Computed values

Compound, Symmetry, System, Method, Remark, Result, observed
ordered Ga0.5Al1.5O3, R3, "neutral O vacancy (site 1 of 2), 40-site supercell, all Δμ = 0 relative to the elemental phases", MACE-MPA-0 (machine-learned potential), -, defect formation energy 7.47 eV, -
HfTi4N5, R-3m, "Ta substituting for Hf, 1 in 4", r²SCAN+SOC, -, density of states within about 0.4 eV of the Fermi level 0.405 states/eV per atom, -
Li2ScAg2, C2/m, -, DFT (PBEsol), -, lattice constant a 9.035 Å; lattice constant b 4.088 Å; lattice constant c 6.294 Å; density 5.459 g/cm³; mean distance to the nearest neighbour 2.704 Å; β of the conventional cell 134.1 °, -
HfTaNbC3, P3m1, "Sc at the Ta position, 1 of 4 replaced", DFT (PBEsol), -, density of states within about 0.4 eV of the Fermi level 0.261 states/eV per atom, -
antifluorite Li2Te, Fm-3m, "(111) surface, 7.4 Å film", DFT-LDA, -, electron affinity 1.81 eV, -
GeTiSn2O8, R3m, -, rigid-ion Morse (force field), -, volume 25.3 Å³/atom, -
InSb, P3m1, -, DFT (PBE), -, lattice constant a 4.681 Å; lattice constant c 7.708 Å, -
HfGeO4, Cmmm, -, MS2, -, calculated widest gap near the Fermi level 1.713 eV; calculated gap between filled and empty levels 1.713 eV, -
AuScSSe, P3m1, -, PET-MAD-S 1.6+D3(BJ) (machine-learned potential), -, energy of formation -1.08 eV/atom, -
fcc Co (001), -, 12.1 Å thick, vdW-DF-cx, -, work function 4.47 eV, "Co (fcc, Fm-3m): work function = 5 eV"
β-SiC, -, -, HSE06@PBE, -, calculated band gap 2.26 eV, "band gap = 2.39 eV (3C, 298 K)"
Sr2MgMoO6, I4/m, -, r²SCAN+rVV10, -, energy of formation -2.96 eV/atom, -
W2AlGaB2, C2, "Zn substituting for Al, 1 in 5", r2SCAN meta-GGA, -, lattice constant a 3.213 Å; lattice constant b 13.85 Å; lattice constant c 3.110 Å; mean distance from the doped site to its nearest neighbour 2.306 Å; change in volume per atom -0.024 %, -
Pt2Rh, -, "slab cut parallel to the (0001) plane, thickness ≈ 14 Å, indexed as {111} in the underlying cubic cell, Ni substituted for the outermost Pt", DFT (PBE), doubtful, net moment 0.56 μB/atom, -
ordered Sn0.5Ge0.5O2, Pmmm, -, r2SCAN meta-GGA, -, calculated band gap 1.49 eV, -
ordered In0.5Al0.5Sb (11-20), R3m, 4.5 Å thick, revTPSS, doubtful: it includes the strain energy of another functional's geometry, surface energy 0.38 J/m2, -